B7InP8 (Pmm2, orthorhombic)
functional: r²SCAN+rVV10
electronic DOS in a window of about ±0.4 eV centered on the Fermi energy: 0.076 states/eV per atom

BaCu3H2O10V2 (C2/m, monoclinic), +2% biaxial strain in (010), no Poisson relaxation
functional: PBE
electronic DOS in a window of about ±0.4 eV centered on the Fermi energy: 0.431 states/eV per atom
elastic strain energy: 6.129 meV/atom
half-trace of the in-plane stress tensor (compression negative): 3.710 GPa

AsMn2Na2P (P4mm, tetragonal), alternating spin-up and spin-down (110) planes
functional: PBEsol
electronic DOS in a window of about ±0.4 eV centered on the Fermi energy: 0.799 states/eV per atom
maximum site-projected spin moment: 2.322 μB
energy relative to the FM-initialized state: 107.2 meV per Mn atom

V5B2Si (I4/mcm), -1% biaxial strain in the (001) plane
functional: TPSS
electronic DOS in a window of about ±0.4 eV centered on the Fermi energy: 0.459 states/eV per atom

CaMo6S8 (R-3, rhombohedral)
functional: PBEsol
remark: doubtful
electronic DOS in a window of about ±0.4 eV centered on the Fermi energy: 0.455 states/eV per atom

Al3CoNi2 (P4/mmm, tetragonal), +1% (001) biaxial strain
functional: WC
electronic DOS in a window of about ±0.4 eV centered on the Fermi energy: 0.485 states/eV per atom
electron spin polarization in an energy window around EF: 5.90 %
maximum site-projected spin moment: 0.387 μB

C6Yb (P6_3/mmc, hexagonal), -2.25% (0001) biaxial strain
functional: r2SCAN
electronic DOS in a window of about ±0.4 eV centered on the Fermi energy: 0.309 states/eV per atom
elastic strain energy: 26.89 meV/atom
half-trace of the in-plane stress tensor (compression negative): -19.25 GPa

Al4NbSb4Sc2V (C222, orthorhombic)
functional: rSCAN
electronic DOS in a window of about ±0.4 eV centered on the Fermi energy: 0.495 states/eV per atom

H3NaOW (P-1, triclinic)
functional: PBEsol
electronic DOS in a window of about ±0.4 eV centered on the Fermi energy: 0.264 states/eV per atom

N7NbZr6 (R-3m, rhombohedral)
functional: rSCAN
electronic DOS in a window of about ±0.4 eV centered on the Fermi energy: 0.325 states/eV per atom

Ta6AlSiC4 (P-6m2)
functional: PW91
electronic DOS in a window of about ±0.4 eV centered on the Fermi energy: 0.319 states/eV per atom

BaCuF4 (Cmc2_1, orthorhombic), -2% [100] uniaxial strain
functional: r2SCAN
electronic DOS in a window of about ±0.4 eV centered on the Fermi energy: 0.342 states/eV per atom

In (R-3m, rhombohedral)
functional: PBE
remark: doubtful: it relaxed to a cell whose proportions differ from the given one's by over 8%
electronic DOS in a window of about ±0.4 eV centered on the Fermi energy: 0.468 states/eV per atom
highest Γ-point phonon frequency of the simulation cell: 114.4 cm^-1

I4LiNi, sheet
functional: AM05
electronic DOS in a window of about ±0.4 eV centered on the Fermi energy: 0.912 states/eV per atom

ZrMoSi4 (P2), +0.8% uniaxial strain along [001]
functional: revTPSS
electronic DOS in a window of about ±0.4 eV centered on the Fermi energy: 0.312 states/eV per atom

Bi2Co3Te2 (C2/m, monoclinic)
functional: PBE
electronic DOS in a window of about ±0.4 eV centered on the Fermi energy: 0.882 states/eV per atom
electron spin polarization in an energy window around EF: -20.02 %
maximum site-projected spin moment: 0.608 μB

I3La5Si5 (C2/m, monoclinic), -2% (001) biaxial strain
functional: PBEsol
electronic DOS in a window of about ±0.4 eV centered on the Fermi energy: 0.376 states/eV per atom
elastic strain energy: 5.656 meV/atom
half-trace of the in-plane stress tensor (compression negative): -1.641 GPa

NiSi8Ti7 (Pm, monoclinic), -1.2% (001) biaxial strain
functional: LDA
electronic DOS in a window of about ±0.4 eV centered on the Fermi energy: 0.568 states/eV per atom

CoNiSi4 (R-3m, rhombohedral), -0.5% [1-100] uniaxial strain
functional: optB88-vdW
electronic DOS in a window of about ±0.4 eV centered on the Fermi energy: 0.205 states/eV per atom

In5GaSb6 (C2/m), +3.6% shear strain between [010] and [001]
functional: LDA
electronic DOS in a window of about ±0.4 eV centered on the Fermi energy: 0.544 states/eV per atom

TaNb2P3 (P2/m)
functional: PBE
electronic DOS in a window of about ±0.4 eV centered on the Fermi energy: 0.648 states/eV per atom

Te2W (Pmn2_1, orthorhombic), -1.2% (001) biaxial strain
functional: LDA
electronic DOS in a window of about ±0.4 eV centered on the Fermi energy: 0.264 states/eV per atom

Ir4Si4Ta2TiZr (Pm, monoclinic), -3% biaxial strain in (001), no Poisson relaxation
functional: r²SCAN+rVV10
electronic DOS in a window of about ±0.4 eV centered on the Fermi energy: 0.450 states/eV per atom

S4TiW (Imma, orthorhombic), at p = 15 GPa
functional: GFN1-xTB (tight binding)
electronic DOS in a window of about ±0.4 eV centered on the Fermi energy: 0.738 states/eV per atom

W2V2Se7Te (P3m1)
functional: PBE+D3(BJ)
electronic DOS in a window of about ±0.4 eV centered on the Fermi energy: 0.344 states/eV per atom
electron spin polarization in an energy window around EF: -24.70 %
maximum site-projected spin moment: 0.844 μB

NiPd (R-3m, rhombohedral)
functional: PBE
electronic DOS in a window of about ±0.4 eV centered on the Fermi energy: 1.436 states/eV per atom
electron spin polarization in an energy window around EF: -64.50 %
maximum site-projected spin moment: 0.824 μB

N8Ti7Zr (P2/m, monoclinic)
functional: PBEsol
electronic DOS in a window of about ±0.4 eV centered on the Fermi energy: 0.399 states/eV per atom

NbO4Ru (Cmmm, orthorhombic)
functional: PBE+rVV10L
electronic DOS in a window of about ±0.4 eV centered on the Fermi energy: 0.626 states/eV per atom
maximum site-projected spin moment: 0.429 μB

SrLaCuO4 (Cmmm), -2.4% biaxial strain in the (001) plane
functional: r2SCAN
electronic DOS in a window of about ±0.4 eV centered on the Fermi energy: 0.241 states/eV per atom
elastic strain energy: 12.42 meV/atom
half-trace of the in-plane stress tensor (compression negative): -6.397 GPa

Li13Sn5 (P-3m1, trigonal), -0.8% [1-100] uniaxial strain
functional: PBE
electronic DOS in a window of about ±0.4 eV centered on the Fermi energy: 0.183 states/eV per atom

MoS8Sn2W (Pmm2, orthorhombic)
functional: PBE+D3(BJ)
electronic DOS in a window of about ±0.4 eV centered on the Fermi energy: 0.326 states/eV per atom

TaNbTiN3 (P-6)
functional: PBEsol
electronic DOS in a window of about ±0.4 eV centered on the Fermi energy: 0.255 states/eV per atom